Within r2SCAN, an O atom (bonded to 1 In, 2 Ga and 1 Zn; 2.54 Å from the defect) at an O vacancy holding two H (charge 0; as two H on metals; the missing O was bonded to 3 In and 1 Zn; nearest metals Zn at 1.9 Å, In at 2.2 Å, In at 2.2 Å, In at 2.3 Å and Ga at 3.1 Å) in melt-quenched amorphous InGaZnO$_{4}$ (quench rate 3 K/ps) (remark: not checked against measurements; a learned potential made the glass; with the core hole its sign may differ) is found to have an initial-state ΔBE(O 1s) vs. the O mean in the defect-free film of 0.42 eV and an initial-state chemical shift of the O 1s XPS binding energy from the same atom's defect-free value of 0.36 eV.